compound  symmetry  system  method  remark  result
lithium copper silver germanide Li4CuAgGe2  R-3m  -  r2SCAN+rVV10  -  total magnetic moment per atom 0.00 μ_B/atom
Y2CoNi5 intermetallic  R3m  -  DFT (r2SCAN)  -  crystallographic density Dx 7.75 g/cm³; energy above the convex hull of competing phases 37 meV atom⁻¹; cohesive energy of the solid 4.81 eV atom⁻¹; density of states at the Fermi energy 0.82 per eV per atom
TiVCu intermetallic  P4/nmm  (102) surface plane  DFT (r2SCAN)  -  electron work function 3.88 eV
NaAlSeS  I212121  -  DFT (r2SCAN)  -  formation energy -1.33 eV atom⁻¹
BiTaO4  Pbcn  (010) surface  band alignment in G0W0 (on r2SCAN's bands)  -  G0W0 ionization potential 6.86 eV; electron affinity from one-shot GW 2.36 eV
sodium calcium aluminum antimonide Na3Ca3AlSb4  P63mc  -  hybrid DFT (HSE06)  -  calculated energy gap 1.00 eV
calcium scandium rhodium germanide CaSc2Rh4Ge3  P-4m2  (113) surface plane  DFT (r2SCAN)  perhaps lowered by a distortion  surface formation energy 0.71 J/m2
KYSiS4  P21  -  hybrid DFT (HSE06)  -  calculated direct gap Eg^dir 3.92 eV; calculated electronic band gap Eg with SOC included 3.87 eV
ruthenium tetraboride  Pmmn  (120) surface plane  r2SCAN+rVV10  -  surface formation energy 2.75 J/m2
Co15Sn(CO3)16  R-3  -  r2SCAN+U  -  total magnetic moment per atom 0.04 μ_B/atom
Mg2Cu3Zn intermetallic  P63/mmc  -  r2SCAN+rVV10  -  crystallographic density Dx 5.92 g/cm³; energy above the convex hull of competing phases -3 meV atom⁻¹; cohesive energy of the solid 3.11 eV atom⁻¹; density of states at the Fermi energy 0.34 per eV per atom
TlAc3O6  Cmc21  -  DFT (r2SCAN)  -  total magnetic moment per atom 0.00 μ_B/atom
calcium platinum oxide Ca2PtO4  Cmmm  (201) surface plane  DFT (r2SCAN)  -  valence band maximum below the vacuum level 4.17 eV
Nd5GaBi3 intermetallic  P63/mcm  (10-10) surface plane  RPBE  -  RPBE E_ads(CO2, molecular) -1.16 eV
Cd8Si8CSb15  C2  -  HSEsol  -  calculated energy gap 0.00 eV
calcium zirconium oxide Ca6ZrO8  Fm-3m  -  hybrid DFT (HSE06)  -  calculated direct gap Eg^dir 5.78 eV; calculated electronic band gap Eg with SOC included 5.75 eV; crystallographic density Dx 3.51 g/cm³; energy above the convex hull of competing phases 6 meV atom⁻¹
indium vanadium oxide InVO2  C2/m  -  DFT (r2SCAN)  -  crystallographic density Dx 6.32 g/cm³; energy above the convex hull of competing phases 49 meV atom⁻¹; cohesive energy of the solid 5.18 eV atom⁻¹; density of states at the Fermi energy 0.32 per eV per atom
caesium trivanadate  P21/m  start: r²SCAN  GW (G0W0 from r2SCAN)  -  calculated energy gap 3.64 eV
ZrTi4N6  Cmcm  interstitial F  DFT (r2SCAN)  -  interstitial fluorine binding energy -0.17 eV; excess volume of the cell with one added F atom over the pristine cell 22.2 Å³; change in total magnetic moment of the cell on adding one F atom 0.00 μB
Cd2SnGeP4  I-4  -  r2SCAN+rVV10  -  formation energy -0.16 eV atom⁻¹
terbium niobium nitride TbNb2N4  Cmcm  (110) surface plane  DFT (r2SCAN)  -  surface formation energy 1.51 J/m2
ZrNb5C4  C2/m  interstitial C  DFT (LDA)  -  interstitial carbon binding energy 2.01 eV; excess volume of the cell with one added C atom over the pristine cell 2.6 Å³; change in total magnetic moment of the cell on adding one C atom 0.00 μB
alpha-BaZr(PO4)2  C2/m  -  r2SCAN+rVV10  -  total magnetic moment per atom 0.00 μ_B/atom
Sc4As2O  I4/mmm  (110) surface plane  r2SCAN+rVV10  -  electron work function 2.53 eV